We ran r2SCAN on Sr2Pt3Zn6 intermetallic (space group P-62m) and found that its closest Pt–Zn contact distance is 2.53 angstrom, its minimum Zn–Zn interatomic distance is 2.53 angstrom and its closest Sr–Pt contact distance is 3.21 angstrom.

When Ti4Ta5Nb4 intermetallic (space group C2/m) is calculated with r2SCAN, the DOS at the Fermi level is 1.42 per eV per atom.

We ran r2SCAN+U on Cs6NpO6 (cesium neptunium oxide) (space group R-3) and found that its magnetization M is 0.08 μ_B/atom.

When Pd6PtAu2 (space group C2/m) is calculated with r2SCAN, the bulk elastic modulus is 185 GPa.

We ran r2SCAN on Y3GaO (yttrium gallium oxide) (space group Cmcm) and found that its C11 is 146 GPa, its C12 is 50.5 GPa, its C13 is 54.9 GPa, its C22 is 141 GPa, its C23 is 54.0 GPa and its C33 is 166 GPa.

We ran r2SCAN on U4PSe3 (space group P2/m) and found that its E_f is -1.45 eV per atom.

We ran r2SCAN + spin-orbit coupling on CoPd intermetallic (space group R-3m) and found that its MAE per unit volume is 2.98 MJ/m³, its magnetocrystalline anisotropy energy is 0.49 meV per magnetic atom, its anisotropy field is 7.5 T, its magnetic hardness parameter is 1.94, its upper bound on (BH)_max is 197 kJ/m³ and its total spin magnetisation (μ₀M_spin) is 1.00 T. In experiments on CoPd (Fm-3m), the saturation moment per atom is 1.16 μB (extrapolated to 0 K and infinite field, magnetic induction).

When ScTiRh intermetallic (space group P4/nmm) is calculated with r2SCAN, the real part ε_1 of the complex permittivity for 633 nm light is -2.8 and the imaginary part of the dielectric function at 633 nm is 28.